Computed values

r2SCAN+rVV10 predicts that tetragonal SnBi4Sb4Se (I4, #79) has a visible light transmittance of a film 10 nm thick of 11 %, a Q_LSP (−ε′/ε″) at 633 nm of 0.60, a reflectivity R(λ = 633 nm) of 81 %, a variation of reflectance R with polarisation at 633 nm of 13 points, a mean interband contribution to Im ε between 800 and 2500 nm of 95.3 and an average 700–1350 nm optical absorption per particle volume for a small spherical nanoparticle in water of 1.3 μm² per μm³. r2SCAN+rVV10 gives orthorhombic TmAsS (Pnma, #62) a visible light transmittance of a film 10 nm thick of 45 %, a Q_LSP (−ε′/ε″) at 1064 nm of 0.00, a reflectivity R(λ = 1064 nm) of 54 % and a variation of reflectance R with polarisation at 1064 nm of 34 points. r²SCAN gives rhombohedral Ga3SiO6 (R-3, #148) a visible light transmittance of a film 10 nm thick of 96 %, a Q_LSP (−ε′/ε″) at 633 nm of 0.95, a reflectivity R(λ = 633 nm) of 41 %, a variation of reflectance R with polarisation at 633 nm of 61 points, a mean interband contribution to Im ε between 800 and 2500 nm of 11.0 and an average 700–1350 nm optical absorption per particle volume for a small spherical nanoparticle in water of 26.8 μm² per μm³. r²SCAN predicts that rhombohedral InAlO2 (R-3m, #166) has a visible light transmittance of a film 10 nm thick of 46 %, a Q_LSP (−ε′/ε″) at 633 nm of 0.00, a reflectivity R(λ = 633 nm) of 30 %, a variation of reflectance R with polarisation at 633 nm of 20 points, a mean interband contribution to Im ε between 800 and 2500 nm of 6.7 and an average 700–1350 nm optical absorption per particle volume for a small spherical nanoparticle in water of 3.3 μm² per μm³. r2SCAN+rVV10 predicts that SnBi6Sb2Se (C2) has a visible light transmittance of a film 10 nm thick of 13 %, a Q_LSP (−ε′/ε″) at 633 nm of 0.69, a reflectivity R(λ = 633 nm) of 81 %, a variation of reflectance R with polarisation at 633 nm of 15 points, a mean interband contribution to Im ε between 800 and 2500 nm of 101.8 and an average 700–1350 nm optical absorption per particle volume for a small spherical nanoparticle in water of 1.3 μm² per μm³. r²SCAN predicts that triclinic TaS3 (P-1, #2) has a visible light transmittance of a film 10 nm thick of 52 %, a Q_LSP (−ε′/ε″) at 633 nm of 0.00, a reflectivity R(λ = 633 nm) of 32 % and a variation of reflectance R with polarisation at 633 nm of 15 points. r2SCAN+rVV10 predicts that monoclinic K2In2BiSb (Cm, #8) has a visible light transmittance of a film 10 nm thick of 30 %, a Q_LSP (−ε′/ε″) at 1550 nm of 0.00, a reflectivity R(λ = 1550 nm) of 36 % and a variation of reflectance R with polarisation at 1550 nm of 6 points. r2SCAN+rVV10 predicts that orthorhombic RuO2 (Pbcn, #60) has a visible light transmittance of a film 10 nm thick of 59 %, a Q_LSP (−ε′/ε″) at 1550 nm of 0.00, a reflectivity R(λ = 1550 nm) of 62 % and a variation of reflectance R with polarisation at 1550 nm of 6 points.